r²SCAN+rVV10 gives a surface Si atom (bonded to Si and 2 Ge, and to C of the adsorbate; 1.5 Å below the adsorbate-free surface's top heavy atom) beside reacted AlMe3 (split into C2H7AlO (with OH from the slab, with no bond to the surface) and CH3 (on Si)) on Si0.5Ge0.5(100), with OH on each dimer's Si and H on its Ge, on alternate sides of the row (coverage 0.82 per nm²) (remark: one random arrangement of the alloy; other products may be lower) a bond length Si-Si of 2.35 Å, a shortest bond length Si-Ge of 2.39 Å, a longest bond length Si-Ge of 2.45 Å and a bond length Si-C (to the adsorbate) of 1.89 Å.